* PdHf2N (space group R3m): PET-OMAD-S (machine-learned potential) incompressibility 178 GPa
* CuTiGe (space group P4/nmm): PBEsol incompressibility 151 GPa
* HfZnO3 (space group R-3): PBEsol incompressibility 169 GPa
* CuRuRhTa (space group F-43m): HSE06 incompressibility 250 GPa